Relaxed structures from a DFT study of the aqueous cleavage of the Si-O bond of Si(OH)3-OAl(OH)2(H2O) (a cluster model of a silicate of Al) by HF with H3O⁺; 3 further explicit waters, its parts already together

They can include metastable forms and fragments. Learned potentials proposed many of the starting structures.

An intermediate (1 Al, 1 F, 17 H, 11 O and 1 Si atoms, charge +1, singlet), relaxed in B3LYP-D4 in a continuum of water:
31
pbc="F F F"
O -2.296 0.663 -1.946
Al 0.981 -0.501 -0.425
O 2.038 0.94 -1.191
O 0.105 -2.16 0.173
O -0.197 0.59 0.368
Si -1.152 0.415 1.686
O -1.678 -1.184 1.957
O -1.653 1.709 2.624
O 0.239 0.152 2.751
F -2.641 0.661 0.692
O 2.065 -0.534 1.166
O 2.265 -1.709 -1.284
O 0.277 2.875 -0.904
O -0.027 -0.583 -2.054
H -2.466 0.669 -0.972
H 1.507 1.793 -1.215
H -0.597 -2.003 0.865
H -0.302 -2.708 -0.518
H -2.557 -1.362 1.591
H -2.482 2.101 2.315
H 0.056 -0.218 3.625
H 2.879 1.145 -0.751
H 3.05 -1.34 -1.722
H 2.565 -1.333 1.39
H 1.439 -0.307 1.955
H -3.037 0.176 -2.337
H 2.55 -2.517 -0.825
H -0.114 2.129 -0.374
H -0.315 2.989 -1.663
H -0.916 -0.093 -2.069
H 0.412 -0.453 -2.909

An intermediate (1 Al, 1 F, 17 H, 11 O and 1 Si atoms, charge +1, singlet), relaxed in B3LYP-D4 in a continuum of water:
31
pbc="F F F"
O -1.45 -1.763 1.278
Al 0.111 -1.472 0.112
O 2.25 1.463 1.34
O -1.007 -1.823 -1.45
O -0.475 0.344 -0.024
Si -0.471 1.65 -1.266
O 1.225 1.6 -1.24
O -1.301 2.609 -0.189
O -1.255 0.599 -2.318
F -0.443 2.881 -2.458
O 1.638 -0.996 -1.031
O 0.671 -3.161 0.25
O -1.762 0.623 2.413
O 1.161 -0.902 1.647
H -1.384 -2.54 1.856
H 3.219 1.468 1.339
H -1.196 -0.977 -1.956
H -0.675 -2.481 -2.081
H 1.661 2.188 -1.875
H -1.511 3.494 -0.521
H -1.379 0.922 -3.222
H 1.736 -1.48 -1.865
H -0.899 0.655 0.807
H 1.692 -0.025 -1.239
H -1.701 -0.992 1.851
H 0.002 -3.851 0.158
H 1.986 1.616 0.404
H -1.262 0.84 3.215
H -2.614 1.078 2.501
H 1.798 -1.553 1.979
H 1.635 -0.014 1.584

The products' complex (1 Al, 1 F, 17 H, 11 O and 1 Si atoms, charge +1, singlet), relaxed in B3LYP-D4 in a continuum of water:
31
pbc="F F F"
O -0.32 0.884 3.037
Al 0.062 0.833 1.068
O 1.892 0.441 1.594
O -0.354 -0.929 0.96
O 0.524 1.091 -0.673
Si 0.058 -1.938 -2.326
O -1.096 -1.936 -1.198
O 1.272 -0.919 -1.989
O -0.692 -1.673 -3.752
F 0.753 -3.396 -2.421
O 3.039 -1.376 0.092
O -3.066 -0.003 -0.993
O 0.507 2.748 1.432
O -1.798 1.372 0.854
H 0.276 0.379 3.615
H 2.502 1.194 1.641
H -0.656 -1.377 1.761
H -0.803 -1.565 -0.259
H -0.173 -1.675 -4.571
H 0.984 -0.054 -1.476
H 2.927 -2.272 0.444
H -1.226 0.674 3.319
H 2.352 -0.278 1.054
H -0.119 1.576 -1.207
H 2.469 -1.34 -0.713
H -2.431 -0.723 -1.218
H -3.192 0.496 -1.815
H 0.513 3.361 0.679
H 0.1 3.212 2.182
H -1.994 2.316 0.746
H -2.31 0.878 0.136

The reactants' complex (1 Al, 1 F, 17 H, 11 O and 1 Si atoms, charge +1, singlet), relaxed in B3LYP-D4 in a continuum of water:
31
pbc="F F F"
O -0.747 -0.347 1.667
Al -0.152 0.563 0.098
O -1.864 0.199 -0.812
O -1.082 2.143 0.773
O 0.594 -0.885 -0.627
Si 0.259 -2.379 -1.072
O -1.346 -2.328 -1.507
O 0.548 -3.473 0.108
O 1.049 -2.891 -2.421
F 0.512 -2.32 2.424
O 0.408 1.667 -1.41
O 1.425 1.134 1.05
O -1.351 3.704 -1.394
O 2.602 -0.771 2.368
H -1.083 0.153 2.425
H -1.924 -0.741 -1.126
H -0.676 2.592 1.532
H -1.309 2.846 0.107
H -1.828 -3.131 -1.753
H 0.538 -3.104 1.037
H 1.96 -3.203 -2.322
H -2.686 0.398 -0.337
H 1.933 0.408 1.551
H -0.155 2.449 -1.641
H 0.599 1.184 -2.23
H -0.236 -1.173 2.023
H 2.076 1.648 0.546
H -2.169 3.661 -1.917
H -1.075 4.634 -1.412
H 3.309 -1.191 1.854
H 1.87 -1.447 2.418
